First-principles data

Within r2SCAN, neutral scandium on the magnesium site (next to 4 Mg and 4 Zn) in Mg2ScZn (F-43m, no. 216) (32-atom supercell) is found to have a density of states within about 0.4 eV of the Fermi level of 0.449 states/eV per atom.
Within MACE-MPA-0 (machine-learned potential), an arsenic-for-germanium substitution (5-fold site) in La2ScRh4Ge3 (C222, no. 21) (1 of 9 replaced) is found to have a substitution energy of -0.29 eV.
YCu2Al2 (Fmmm, no. 69) was studied in PBEsol, where its volume equals 17.1 Å³/atom.
Within PBEsol+SOC, a ruthenium-for-rhodium substitution in KSrRhH6 (F-43m, no. 216) (1 of 8 replaced) (remark: doubtful) is found to have a net spin moment of the cell of 0.329 μB, a largest spin moment on one atom of 0.298 μB and a largest orbital moment on one atom, in size of 0.511 μB.
Within r2SCAN, Mg2ZrRh(100) surface (I4/mmm, no. 139) (d_slab = 8.6 Å) is found to have a surface energy of 1.29 J/m2.
Zr3TaC2N2(11-20) surface (R-3m, no. 166) (d_slab = 6.4 Å) was studied in r2SCAN+SOC (remark: doubtful), where its density of states within about 0.2 eV of the Fermi level equals 0.429 states/eV per atom.
The (110) surface of Ni5CuAl4 (P4/mmm) (6.1 Å film) was studied in HSEsol (remark: doubtful: it includes the strain energy of another functional's geometry), where its surface energy equals 1.92 J/m2.
Within vdW-DF3-opt1, a (100) film of BaZrN2 (about 10 Å thick, with Sr for the outermost Ba) is found to have an electron affinity of 2.00 eV.
HfZrN(11-20) surface (P3m1, no. 156) (d_slab = 4.8 Å) was studied in r2SCAN, where its work function equals 3.21 eV.
Within PBEsol, Mg4CdGeS4Te2 (Cm) is found to have an energy of mixing from Mg2CdS2Te and Mg2GeS2Te in the P3m1 structure of -4.346 meV/atom.
Sr2CaSe3 (Cmcm, no. 63) was studied in v2-sregTM, where its calculated band gap equals 1.79 eV.
Within HSE06, Fr4OCl2 (I4/mmm, no. 139) is found to have an energy of formation of -1.45 eV/atom.
CsCrSe2 (R3m, no. 160) was studied in HSE06, where its calculated band gap equals 1.74 eV.
Within MACE-MPA-0 (machine-learned potential), a neutral Na interstitial in NaTi5Se8 (C2/m) (28-atom cell, from the pure elements) is found to have a defect formation energy of -0.23 eV.
The (101) surface of BaMgBiH (P4/nmm) (8.4 Å film) was studied in MS-B86bl, where its ionization energy equals 4.14 eV.
Within HSEsol, a magnesium-for-chromium substitution in Cu3Au-type CrPt3 (1 of 8 replaced) (remark: doubtful: the cells may be in different spin or electronic states, so their differences needn't come from the stated change) is found to have a density of states within about 0.4 eV of the Fermi level of 0.728 states/eV per atom, a spin polarisation near the Fermi level of 29.78 % and a net spin moment of the cell of 22.24 μB.